Computed values

crystal  space group  method  energy of mixing from Mg3HgTe4 and Mg3HgSe4 in the P-43m structure [meV/atom]
HgMg3Te2Se2  Cmm2  mBEEF  14.39